Simulation summary

* orthorhombic SrLaNiO4 (space group Cmcm), Ti-for-La substitution, site fraction 1/4: DFT (r2SCAN) (remark: doubtful: the result may have an error that comes from the set-up or the analysis) average distance from the dopant site to its 9 nearest neighbors 2.388 Å